{"compound": "MnCoB2", "space_group": "Pmc21", "system": "(010) surface, 11.9 Å film", "method": "r²SCAN", "net magnetic moment μ [Bohr magnetons per atom]": 0.9}
{"compound": "RuI₃", "space_group": "P-31m", "system": "2D sheet, number of layers: 2", "method": "LDA", "net magnetic moment μ [Bohr magnetons per atom]": 0.0}
{"compound": "La4Fe2AlGaC2", "space_group": "I4/mmm", "method": "r2SCAN+rVV10", "net magnetic moment μ [Bohr magnetons per atom]": 0.3}
{"compound": "NiCo₂Fe₃(11-20)", "space_group": "P3m1", "system": "3.7 Å thick film", "method": "HSE", "remark": "not the ground state", "net magnetic moment μ [Bohr magnetons per atom]": 2.3}
{"compound": "Pd₂GdSi(100)", "space_group": "Pnma", "system": "11.0 Å thick film", "method": "HISS", "net magnetic moment μ [Bohr magnetons per atom]": 1.8}
{"compound": "Heusler SnPd₂Mn(110)", "system": "8.9 Å thick film", "method": "r2SCAN+rVV10", "net magnetic moment μ [Bohr magnetons per atom]": 1.1}
{"compound": "Ga₄V₂Er(101)", "space_group": "I4/mmm", "system": "4.0 Å thick film", "method": "r²SCAN", "net magnetic moment μ [Bohr magnetons per atom]": 0.3}
{"compound": "AlCu₄Ni₂(11-20)", "space_group": "R3m", "system": "3.8 Å thick film", "method": "r²SCAN", "net magnetic moment μ [Bohr magnetons per atom]": 0.2}
{"compound": "CrMoW₂N₄", "space_group": "P-62m", "method": "HSE", "remark": "doubtful", "net magnetic moment μ [Bohr magnetons per atom]": 0.2}
{"compound": "Ni₇Fe₂", "space_group": "P-31m", "method": "BEEF-vdW", "net magnetic moment μ [Bohr magnetons per atom]": 1.1}
{"compound": "Cu₂Co₅", "space_group": "C2/m", "method": "BLYP", "net magnetic moment μ [Bohr magnetons per atom]": 1.1}
{"compound": "Mn₂Pd₃Co₄", "space_group": "C2/m", "method": "HISS", "net magnetic moment μ [Bohr magnetons per atom]": 1.8}
{"compound": "Ni₂PtFe₃(110)", "space_group": "P4/mmm", "system": "5.5 Å thick film", "method": "LDA", "net magnetic moment μ [Bohr magnetons per atom]": 1.8}
{"compound": "Mo3MnGa2C2", "space_group": "P3m1", "system": "(11-20) surface, 7.5 Å film", "method": "SOGGA", "net magnetic moment μ [Bohr magnetons per atom]": 0.1}
{"compound": "Ni₂CeP₂(100)", "space_group": "I4/mmm", "system": "3.9 Å thick film", "method": "r²SCAN", "net magnetic moment μ [Bohr magnetons per atom]": 0.2}
{"compound": "double perovskite CoFeLa₂O₆", "space_group": "R-3", "method": "HSE", "net magnetic moment μ [Bohr magnetons per atom]": 0.5}
{"compound": "CoMn₂(001)", "space_group": "I4₁/amd", "system": "20.8 Å thick film", "method": "GGA-PBEsol", "remark": "not the ground state; doubtful", "net magnetic moment μ [Bohr magnetons per atom]": 0.2}
{"compound": "CuNi₃(11-20)", "space_group": "R-3m", "system": "4.9 Å thick film", "method": "r²SCAN", "net magnetic moment μ [Bohr magnetons per atom]": 0.6}
{"compound": "VHf₂S₆", "space_group": "R-3", "system": "2D sheet, number of layers: 2", "method": "rVV10", "net magnetic moment μ [Bohr magnetons per atom]": 0.1}
{"compound": "CuRh₂W", "system": "thin film exposing the (100) face, ~8 Å slab cut parallel to {110} of the tetragonal parent structure, with Co occupying the outermost Cu sites", "method": "BEEF-vdW", "net magnetic moment μ [Bohr magnetons per atom]": 0.2}
{"compound": "RhPt4", "system": "(110) film, about 9 Å thick ({210} on the underlying cubic axes), with Ni for the outermost Pt", "method": "PBEsol+SOC", "net magnetic moment μ [Bohr magnetons per atom]": 0.2}
{"compound": "AlVO₃(100)", "space_group": "P2₁/m", "system": "19.6 Å thick film", "method": "r²SCAN", "remark": "not the ground state", "net magnetic moment μ [Bohr magnetons per atom]": 0.4}
{"compound": "TaVCo10Cu4", "space_group": "Cmmm", "method": "GGA-PBEsol", "remark": "doubtful", "net magnetic moment μ [Bohr magnetons per atom]": 0.6}
{"compound": "Zr2TiAl", "space_group": "Fm-3m", "system": "(110) surface, 4.8 Å film", "method": "HSE", "net magnetic moment μ [Bohr magnetons per atom]": 1.0}
{"compound": "SrCoNi2", "space_group": "R-3m", "system": "(11-20) surface, 8.0 Å film", "method": "GGA-PBEsol", "net magnetic moment μ [Bohr magnetons per atom]": 0.6}
{"compound": "FeCo4Ge", "system": "(100) film, about 15 Å thick (on the ordered crystal's own axes), with Pt for the outermost Co", "method": "HSE", "net magnetic moment μ [Bohr magnetons per atom]": 1.4}
{"compound": "NiCo₂Fe₂(11-20)", "space_group": "R3m", "system": "3.7 Å thick film", "method": "HSE12s", "net magnetic moment μ [Bohr magnetons per atom]": 2.4}
{"compound": "GaPt₃Fe(100)", "space_group": "C2/c", "system": "8.7 Å thick film", "method": "GGA-PBEsol", "net magnetic moment μ [Bohr magnetons per atom]": 0.7}
{"compound": "Al₄CoIr₅", "system": "thin film exposing the (110) face, roughly 8 angstroms thick", "method": "HSE", "remark": "doubtful: the cells may be in different spin or electronic states, so their differences needn't come from the stated change", "net magnetic moment μ [Bohr magnetons per atom]": 0.3}
{"compound": "CoSmSb₂", "space_group": "P4/nmm", "method": "HSE", "net magnetic moment μ [Bohr magnetons per atom]": 1.9}
{"compound": "NaCl-type NpAs", "method": "LDA", "net magnetic moment μ [Bohr magnetons per atom]": 1.8}
{"compound": "Mn₁₀B₄GaGe", "space_group": "I422", "method": "SCAN+rVV10", "net magnetic moment μ [Bohr magnetons per atom]": 1.3}